Calculated properties

| Formula | Symmetry | Case | Method | Remark | Result |
|---|---|---|---|---|---|
| cubic Sc2O3 | Ia-3 | interstitial Co | DD-RSH-CAM | - | distance between Co and its nearest neighbor O in the +5 charge state 1.86 Å; distance between Co and its nearest neighbor O in the +3 charge state 1.91 Å; distance between Co and its nearest neighbor O in the +2 charge state 2.08 Å; distance between Co and its nearest neighbor O in the +1 charge state 2.15 Å; distance between Co and its nearest neighbor O in the 0 charge state 2.10 Å; distance between Co and its nearest neighbor O in the -1 charge state 1.92 Å |
| second intermediate in the cleavage of the Ti–O bond of the TiO2 cluster model Ti(OH)3-OTi(OH)3 by HF2⁻ in aqueous solution | - | 6 further explicit waters, etchant at 1 mol/L, a path on which the metal first binds the new group; at this point: with the bond whole and a new group other than water on the metal | ωB97M-V/SMD//B3LYP-D4 | - | Wiberg bond index of the Ti–O bond to the leaving group 0.60; IAO charge on the central Ti atom 1.44 e; leaving-oxygen IAO charge -0.76 e |
| Ru(cymene)(chd)* ⟶ Ru(cyclo[C(CH(CH3)2)CHCHC(CH2)CHCH])(chd)* + H* over ruthenium(0001) with a preadsorbed CO density of 5.7 nm⁻² | - | 1.59 nm² cell, chd: 1,3-cyclohexadiene, cymene: p-cymene | harmonic transition-state theory on r²SCAN+rVV10//rev-vdW-DF2 | the same calculation in rev-vdW-DF2 missed its lab check on clean surfaces' barriers; may be too fast, as any rise to the separated fragments isn't counted | lg(k_fwd/s⁻¹) at 200 °C 7.9; lg(k_fwd/s⁻¹) at 300 °C 8.8; lg(k_fwd/s⁻¹) at 400 °C 9.5 |
| Si–Si oxidation reaction between the HO2⁻ anion and the Si(SiH3)F2–SiH3 molecular cluster model of silicon in water | - | cluster-continuum, 1 added explicit waters, etchant at 1 M, stepwise oxidative path | r²SCAN-D4/SMD//B3LYP-D4 | this method missed its lab check; with so few waters the barrier may be far off | Gibbs free energy barrier at 25 °C (largest rise from the reactants or any preceding minimum) 20.2 kJ mol⁻¹; per-bond log10 TST rate (rate in s⁻¹) for 1 M etchant at T = 25 °C 9.3 |
| amorphous oxide with a metal composition of In:Ga:Zn = 5:1:6 | - | Zn atom (bonded to 4 O; 3.66 Å from the defect) at an O vacancy (charge 0; the missing O was bonded to 3 In and 1 Zn; nearest metals Zn at 1.6 Å, In at 2.1 Å, In at 2.3 Å, In at 2.8 Å and In at 2.9 Å) | DFT (r2SCAN) | such values missed their lab check; a learned potential made the glass; the sign means little, as η is near 1 | ⁶⁷Zn NQCC (C_Q) -17.5 MHz; asymmetry ηQ of the quadrupole coupling tensor 0.97 |
| the reaction SiIN(CH3)2* → SiN(CH3)2* + I* on Mo/Si-terminated tetragonal MoSi2(110) | - | - | RPBE//rev-vdW-DF2 | an adsorbate has partly split; the saddle has no imaginary mode on a rigid slab; the top lies below the separated reactants or products | activation energy (Ea) relative to the adsorbed reactant state -0.22 eV |
| gaseous GeF4(OH2) | - | name: aquatetrafluorogermanium | CCSD(T)//ωB97X-D3(BJ) | not checked against measurements | vertical ionisation energy (VIE) 14.25 eV; EA (vertical) 0.20 eV; adiabatic electron affinity (AEA) with the anion as a loose complex of fragments 1.46 eV; vertical electron detachment energy of the weakly bound anionic fragment complex 4.18 eV |
| (Be, Zr)-codoped w-GaN with Be on 25% and Zr on 25% of cation sites | - | fully relaxed Ga24Be12Zr12N48 supercell, one special quasi-random structure | hybrid DFT (HSE06) | not checked against measurements | longitudinal acoustic velocity along c (open circuit) 7.10 km/s |
| CH3C(C)O/Pt(111) | - | - | rev-vdW-DF2 | - | net Bader charge of the adsorbate -0.16 e; change in work function due to adsorption of one adsorbate per 1.29 nm² -0.12 eV; highest harmonic vibrational frequency of the adsorbate 3057 1/cm |
| Ge dangling bond (backed by two Si and one Ge) with N in place of the Ge near the interface of SiO2 on relaxed Si0.5Ge0.5(001) | - | in the Si0.5Ge0.5, 1.4 Å away from interface 1 | HISS | one site in one model; one charge is only metastable; includes a wider rearrangement of the stack; the same calculation in HSE06 missed its lab check | (+2/+1) charge transition level above the VBM of Si0.5Ge0.5 -0.36 eV; (+2/0) charge transition level above the VBM of Si0.5Ge0.5 -0.75 eV; (+1/0) charge transition level above the VBM of Si0.5Ge0.5 -1.14 eV |
| HfCp(NMe2)3 adsorbed on bare hexagonal La2O3(0001) | - | intact molecule, surface coverage 0.83 nm^-2 | RPBE-D3//r²SCAN+rVV10 | not checked against measurements | adsorption energy (negative if bound) -1.59 eV |
| a single Fe adatom on Mo(211) | - | - | r²SCAN+rVV10 | the slab's magnetism may be an artefact | minimum adatom–Mo distance in the ground-state adsorption geometry 2.43 Å; had at the global-minimum site (zero at the clean surface's outermost atom) 1.14 Å; net atomic charge from Bader analysis at the most stable site -0.07 e; adatom local spin magnetic moment, magnitude, by Hirshfeld analysis at the energetically most favourable site 3.12 Bohr magnetons |
| the aqueous oxidation of the Ge-Si bond of Ge(OH)3-SiH3 (a cluster model of SiGe) by H2O2 with HCl | - | 3 further explicit waters, etchant at 1 mol/L, its parts already together, multistep oxidation | ωB97M-V/SMD//B3LYP-D4 | this method missed its lab check; no saddle was found, so a constrained structure stands in for it | Gibbs energy of the first transition state relative to the separated reactants (Si-O forms, Ge-Si breaks and H transfer, 25 °C) 25.2 kJ/mol; G_rel of the 3rd TS (Si-O bond-breaking step, T = 25 °C, zero at isolated reactants) -6.6 kJ mol⁻¹ |
| short-circuited Au(110)/Hf0.5Zr0.5O2(001)/Au(110) capacitor with a polar Pca2_1 film | - | abrupt monodomain MFM stack, ordered alloy of 8 cation layers, fcc Au strained to the ferroelectric's lattice, P with respect to cubic fluorite, layers numbered from tail to head of P | r²SCAN+rVV10 | not checked against measurements; the electrode is strained by up to 6.0%; an electrode reconstructed | N(EF) in cation plane 7 0.0021 per eV per cation; N(EF) in cation plane 8 0.040 per eV per cation |
| an O vacancy near the interface of SiO2 on GaN(1-100) | - | 2.3 Å into the amorphous SiO2 from interface 1, at a site bonded to 2 Si | DFT (r2SCAN) | one site in one model; a metastable level in HSE06; the same calculation in HSE06 missed its lab check | (+2/+1) charge transition level above the VBM of GaN 1.25 eV; (+1/0) charge transition level above the VBM of GaN 0.43 eV |
| tetragonal (P42/nmc) ZrO2 doped with Mg on 3.12% of the cation sites, with compensating vacancies on 1.56% and uncompensated vacancies on 3.12% of the O sites | - | fully relaxed Zr31MgO61 supercell, one special quasi-random structure | hybrid DFT (HSE06) | not checked against measurements | pseudocubic lattice parameter, shortest axis 5.073 Å; bpc (apc ≤ bpc ≤ cpc) 5.073 Å; longest pseudocubic lattice parameter 5.188 Å |
| nickel adatom on gold (100) | - | - | r²SCAN+rVV10 | - | energy change upon incorporation by exchange with a surface atom -0.038 eV |
| amorphous SiO2 with 4.1 OH per nm² | - | N atom (in C7H11NZr; bonded to 2 C and Zr; accepting an H bond from O) of the adsorbed product of the step O-H* + O-Zr(C5H5)(NMe2)2* → (O)2Zr(C5H5)(NMe2)* + HNMe2 (earlier: ZrCp(NMe2)3 binds at O-H and loses NMe2 as HNMe2), coverage 0.69 per nm² | r²SCAN ΔSCF on r²SCAN+rVV10 geometries | not checked against measurements; one small patch, and a learned potential made the glass; the surface is metastable, as it has a lower form; the product may have lower forms | N 1s CLS relative to gas-phase ZrCp(NMe2)3 reference (N bonded to 2 C and Zr, mean over 3 atoms) 1.05 eV; initial-state part of the N 1s shift (relative to N bonded to 2 C and Zr in gaseous ZrCp(NMe2)3, a mean over 3 such atoms) 1.54 eV; final-state (screening) part of the N 1s shift (relative to N bonded to 2 C and Zr in gaseous ZrCp(NMe2)3, a mean over 3 such atoms) -0.49 eV |
| bare Ir(111) | - | ordered monolayer of the phosphonic acid C12H27O3P (R-PO(OH)2 → RPO3* + H2, R = dodecyl), 3.93 molecules per nm², 1 per cell | optB88-vdW on rev-vdW-DF2 geometries | this kind of calculation missed its lab check; such changes were mostly too negative; noisy by about 0.05 eV | work function change upon coating -1.64 eV |
| cyclo[C(CH2CH3)(SiI3)CHCHCHCH]* on NiSi(010), mixed Ni/Si termination, indexed with b < a < c | - | - | detailed balance with unit sticking on r²SCAN+rVV10//rev-vdW-DF2 | the same calculation in rev-vdW-DF2 missed its lab check on binding energies | log10(kd/s⁻¹) for desorption at 200 °C -5.8; log10(kd/s⁻¹) for desorption at 300 °C -1.2; log10(kd/s⁻¹) for desorption at 400 °C 2.0 |
| amorphous ternary oxide containing gallium and zinc in a mole ratio of 1 to 5 | - | O atom (bonded to 4 Zn; 2.83 Å from the defect) at an O vacancy holding one H (charge +1; as H on metal; the missing O was bonded to 5 Zn; nearest metals Zn at 2.1 Å, Zn at 2.1 Å, Zn at 2.4 Å, Zn at 2.4 Å and Zn at 2.8 Å) | LAK on r²SCAN geometries | such values missed their lab check; a learned potential made the glass | ¹⁷O quadrupolar coupling constant C_Q 2.52 MHz |
| reaction Zr(N(CH3)2)3(Cp)* + H* → Zr(N(CH3)2)2(Cp)* + HN(CH3)2* on Si-terminated ZrSi2(021) (axes c < a < b) | - | - | harmonic transition-state theory on optB88-vdW//rev-vdW-DF2 | the same calculation in rev-vdW-DF2 missed its lab check on barriers; the saddle is only one stage's, and another may be higher; DFT didn't follow the whole path | log10 k_fwd (s⁻¹ per site, unit coverages) at 200 °C -3.8; log10 k_fwd (s⁻¹ per site, unit coverages) at 300 °C -1.1; log10 k_fwd (s⁻¹ per site, unit coverages) at 400 °C 0.8; log10(k_rev/s⁻¹) at 300 °C, per site at unit coverages -6.3 |
| amorphous ternary oxide containing indium and gallium in a mole ratio of 1 to 2 | - | Ga atom (bonded to 4 O at 1.81 to 1.91 Å) (the higher in coupling of 2 such), melt-quench model no. 4, without defects | LAK on r²SCAN geometries | such values missed their lab check; a learned potential made the glass | C_Q (e²qQ/h) of ⁷¹Ga 18.9 MHz |
| zinc-blende indium(III) phosphide | F-43m, no. 216 | Ti_In defect, M_tot = 0 μ_B at q = +1, M_tot = 1 μ_B at q = 0 | hybrid DFT (HSE06) | such energies were too low in their lab check | vertical PL energy, conduction band electron captured by the defect at q = +1 0.56 eV; vertical photoionisation energy for electron release from charge state 0 0.96 eV; vertical emission energy for radiative capture of a hole by the defect in charge state 0 0.39 eV; vertical photoionisation energy for hole release from charge state +1 0.79 eV |
| slab of Pca2_1 Hf0.5Zr0.5O2(111) in contact on both sides with the (111) surface of short-circuited iridium electrodes | - | 6 cation planes thick, ordered alloy, fcc Ir strained to fit the film, abrupt single-domain model, polarization counted from cubic fluorite, polarized from bottom to top, with one O vacancy just under cation plane 2 from the bottom (by its place in the cubic fluorite), on a site that is threefold in the bulk, one per 45 Å², neutral cell | r²SCAN+rVV10 | not checked against measurements; includes a local reversal of the film's polarization; the defect may be spread over several sites | E_f(vacancy) (vs. O2 at 0 K, uncorrected) 4.72 eV |
| polar orthorhombic (Pca21) ZrO2 with uncompensated vacancies on 1.56% of the O sites | - | (111) film at -2% biaxial strain, Zr32O63 cell, uniform polarization reversal through the tetragonal structure | HSE06 on r²SCAN+rVV10 geometries | not checked against measurements | switching barrier Eb 26.9 meV per formula unit |
| amorphous ternary oxide containing indium and zinc in a mole ratio of 5 to 1 | - | Zn atom (bonded to 4 O; 3.56 Å from the defect) at interstitial H (charge -1; as H on metal; nearest metals In at 1.8 Å, In at 2.2 Å, In at 2.8 Å, In at 3.0 Å and In at 3.3 Å) | HSE06 on r²SCAN geometries | such values missed their lab check; a learned potential made the glass; the structure isn't a minimum in HSE06; usually not the lowest form at this charge | ⁶⁷Zn NQCC (C_Q) -15.3 MHz |
| a 2-atom Mg cluster on Si(100)-(2×1), with one H on each dimer atom | - | unreacted with the surface | HSE06+D3(BJ)//r²SCAN+rVV10 | the same calculation in r2SCAN+rVV10 missed its lab check | E_upright/heaped − E_flat 0.17 eV |
| a-Si:H with 10 at.% H (H12Si108 model) | - | reaction Si-Si + HBr → Si-Br + H-Si of one molecule with one Si-Si bond, at one 2.33 Å bond selected for its low-energy transition state, attacked Si coordinated to 4 Si, leaving Si to 4 Si at 89°, 111° and 134° to that bond | r²SCAN+rVV10 | not checked against measurements; a learned potential made the glass; some cells of the glass have a lower form | energy of the molecular precursor state relative to the gas-phase molecule plus the empty glass -0.43 eV |
| gaseous BiOF | - | name: fluorooxobismuth | binary-encounter-Bethe (BEB) theory on Hartree-Fock orbitals with an ωB97M-V threshold | this method missed its lab check | peak electron-impact total ionization cross section (TICS) 6.54 Å² |
| Mn5 cluster adsorbed on clean RuAl(110) | - | lowest-energy 3D or upright configuration | DFT (PBEsol) | - | smallest Mn-Mn separation within the cluster 2.13 Å; min. distance to a surface ruthenium atom 2.40 Å; Bader net charge on the supported cluster (positive = electron-deficient) 0.48 e; sum of the Hirshfeld spin moments of the cluster atoms 13.5 Bohr magnetons; cluster adhesion energy referenced to the unrelaxed gas-phase cluster in its supported shape (positive means bound) 11.81 eV |
| fluorine substituting for oxygen in amorphous indium gallium zinc oxide (In:Ga:Zn = 1:1:2) | - | O site, original bond lengths In–O 2.04 Å, Zn–O 2.07 Å, Zn–O 2.10 Å, In–O 2.17 Å | HSE06 (relaxed in HSE06) | a learned potential made the glass; not checked against measurements; one site in one model; one of its charges may have a lower form | (−1/+1) defect level below the bottom of the conduction band -0.30 eV |